Simulation summary

PBEsol on HSE06 geometries predicts that the In_Ge–S_Ge pair in alpha-germanium (at the measured lattice, charge 0, spin 1/2, about C3v symmetry, nucleus: Ge with 4 Ge at 2.45 to 2.46 Å, 9.8 Å from the atom with the most spin, mean of 3 alike) (remark: the cell is far too small for this state; sensitive to the k-mesh; rough, as it's sensitive to the k-mesh; the isotropic part lacks core polarization) has an isotropic ⁷³Ge hyperfine coupling a of -8.60 MHz and an axial ⁷³Ge hyperfine coupling b (A∥ = a + 2b) of -0.11 MHz.
PBEsol on HSE06 geometries gives the point defect Co_Ge in tetragonal germanium dioxide (charge -2, spin 3/2, about D2h symmetry, nucleus: Ge with 6 O at 1.81 to 1.93 Å, 2.84 Å from the atom with the most spin, mean of 2 alike) (remark: the isotropic part lacks core polarization) an isotropic ⁷³Ge hyperfine coupling a of 4.39 MHz and an axial ⁷³Ge hyperfine coupling b (A∥ = a + 2b) of -0.08 MHz.
HSE06 hybrid DFT gives the Ge_Al–Ti_Al pair in wurtzite aluminum nitride (space group P6_3mc, no. 186) (charge -1, spin 1/2, about Cs symmetry, nucleus: Ge with 3 N at 1.96 to 1.98 Å and 1 Ti at 2.62 Å, part of the defect, 2.62 Å from the atom with the most spin) (remark: the isotropic part lacks core polarization) an isotropic ⁷³Ge hyperfine coupling a of 50.1 MHz and an axial ⁷³Ge hyperfine coupling b (A∥ = a + 2b) of 1.13 MHz.
PBEsol on HSE06 geometries predicts that the Ge_Al–Hf_Al pair in α-alumina (charge +1, spin 1/2, about C3 symmetry, nucleus: Ge with 3 O at 1.83 Å, part of the defect and with the most spin) (remark: this charge is never the stable one; the isotropic part lacks core polarization) has an isotropic ⁷³Ge hyperfine coupling a of -1036 MHz and an axial ⁷³Ge hyperfine coupling b (A∥ = a + 2b) of -10.0 MHz.